Calculated properties

## NbCo2Ni [P4/mmm]
SevenNet-0 (machine-learned potential) results
E_f: -0.2 eV atom⁻¹

## ordered MoS1.5Te0.5, 2D slab, in-plane εxx = εyy = -3%
PBE results
directionally averaged hole effective mass (harmonic mean): 4.527 m_e

## ScVSi2 [Pmn2_1], (001) plane strained biaxially by +1%
PET-MAD-S 1.6 (machine-learned potential) results
volume: 15 Å³ per atom

## PtAu [Pm-3m]
RPBE results
E_f: 0.1 eV atom⁻¹